Task: estimate the HSE06 with spin-orbit coupling result for tetragonal Cd₃BeTe₄ (cadmium beryllium telluride) (space group I4̄2m).
Answer: theoretical Eg 1.76 eV

Q: What does r²SCAN give for Pb2YTaO6 (space group C2/c)?
A: The theoretical minimum direct energy gap is 3.12 eV.

Task: estimate the r²SCAN result for a (0001) slab of trigonal Ca₁₀(AsO₄)₆(O₂) (space group P3̄).
Answer: VBM depth below vacuum 5.03 eV

Task: estimate the r²SCAN result for Ti2TaN3 (space group Immm).
Answer: volume per atom 9.9 Å^3/atom